DFT results

Formula, Space group, Theory, K/μ, Compressional wave velocity [km/s], Speed of sound (transverse waves) [km/s], Debye sound velocity vD [km/s], Debye temp. [K], "κL,min [W/m-K]"
ZnTiF6, Fm-3m, r2SCAN meta-GGA, 2.57, 6.70, 3.39, 3.80, 463, 1.3